| formula | space group | system | theory | result | lab value |
|---|---|---|---|---|---|
| CeThBr7 | R3m, #160 | - | r²SCAN+U | theoretical band gap 1.97 eV | - |
| IrTe6F3 | R-3c | - | r²SCAN+rVV10 | density 6.37 g/cm³; energy above competing phases 150 meV/atom; cohesive energy 3.34 eV/atom | - |
| LiEuSb | P-6m2, #187 | - | r²SCAN+rVV10 | formation energy -1.00 eV per atom | - |
| Y3Sb | Pm-3m, #221 | - | DFT-PBE | formation energy -0.47 eV per atom | - |
| Cr2Se2Cl | Pnma, #62 | double counting: fixed, kelvin: 600 | PBEsol+DMFT at 600 K with a fixed double counting, paramagnetic | paramagnet's gap by DMFT 0.0 eV; paramagnet's largest lasting local moment along one axis by DMFT 4.0 μB; largest instantaneous local moment along one axis by DMFT 4.10 μB | - |
| GdMnC2 | Amm2 | double counting: fixed, kelvin: 600 | PBEsol+DMFT at 600 K with a fixed double counting | magnetic ions' share of the states at the poorer edge of the gap by DMFT, taken as 0 if there is no gap or a wide band sets it 0.0 % | - |
| MnTaBr6 | Pnnm, #58 | - | r²SCAN+U+rVV10 | density 5.07 g/cm³ | - |
| FeCoRhGa | F-43m, #216 | - | DFT-r2SCAN | volume 12.6 Å³ per atom | - |
| LaTiO2N | P212121 | - | DFT-PBE | density 6.14 g/cm³; energy above competing phases 42 meV/atom; cohesive energy 6.90 eV/atom | - |
| Cu2FeSiSe4 | I-42m, #121 | - | DFT-r2SCAN | theoretical band gap 0.69 eV | - |
| CoSbAs | P21/c | - | DFT-HSE06 | theoretical least direct gap 0.71 eV | - |
| chrysoberyl (BeAl2O4) | - | - | DFT-r2SCAN | theoretical least direct gap 7.35 eV | band gap = 9.0 eV (approximate value) |
| SrPtGe2Sb | I4mm, #107 | - | DFT-r2SCAN | formation energy -0.65 eV per atom | - |
| Ca2ReMnH6 | Fm-3m | - | DFT-r2SCAN | theoretical band gap 0.19 eV | - |
| CuVF6 | P-1, #2 | - | DFT-r2SCAN | theoretical least direct gap 0.59 eV | - |
| La2PtH3O2 | C2/m | - | DFT-HSE06 | theoretical band gap 0.43 eV | - |
| CaPb2TeO6 | P21/c | - | DFT-r2SCAN | theoretical least direct gap 3.45 eV | - |
| Th3TlN | Pm-3m, #221 | - | DFT-r2SCAN | shear modulus 45 GPa; Young's modulus 117 GPa | - |
| NaScTi2O6 | Pmc2_1, #26 | - | DFT-r2SCAN | net magnetic moment 0.00 μB per atom | - |
| Eu3O4Br | Cmcm | - | r²SCAN+rVV10 | density 6.87 g/cm³; energy above competing phases 12 meV/atom; cohesive energy 5.53 eV/atom | Eu3O4Br (orthorhombic): density = 6.8 g/cm³ |
| K3Fe2Cl9 | R3m, #160 | - | r²SCAN+U+rVV10 | net magnetic moment 0.00 μB per atom | - |
| MgNiIn2 | Cmcm, #63 | - | DFT-r2SCAN | bulk modulus 77 GPa | - |
| LiV2O5 | Pnma | - | r²SCAN+U | net magnetic moment 0.00 μB per atom | - |
| BaCu2SnS4 | P3_121, #152 | - | DFT-HSE06 | formation energy -0.97 eV per atom | - |
| spinel MgRh2O4 | Fd-3m | - | DFT-r2SCAN | formation energy -1.50 eV per atom | - |
| Y2Rh3Ga | R-3m, #166 | - | DFT-r2SCAN | shear modulus 51.4 GPa; Young's modulus 137 GPa | - |
| TlLuSe2 | R-3m, #166 | - | HSE06+D3 | formation energy -1.52 eV per atom | - |
| Mn2Au | I4/mmm, #139 | - | DFT-r2SCAN | density 10.88 g/cm³; energy above competing phases -75 meV/atom; cohesive energy 3.64 eV/atom; states at Fermi level 0.24 per eV per atom | - |
| K2ReBr2Cl4 | I4/mmm, #139 | - | r²SCAN+rVV10 | largest atomic moment 1.81 μB; magnetisation 0.00 T; lead of parallel spins over the best other order -20 meV per magnetic atom | - |
| NaMnSbO3 | P-1, #2 | double counting: following, kelvin: 600 | PBEsol+DMFT at 600 K | magnetic ions' share of the states at the poorer edge of the gap by DMFT, taken as 0 if there is no gap or a wide band sets it 0.0 %; mean lasting moment of the Mn atoms by DMFT 4.8 μB | - |
| NaLiCrAs | P4/nmm, #129 | - | r²SCAN linear response | magnon bandwidth by linear response 141 meV; Curie-Weiss temperature by linear response -1400 K; magnon speed by linear response 49.0 km/s | - |
| UB | Amm2 | - | DFT-r2SCAN | volume 13.3 Å³ per atom | - |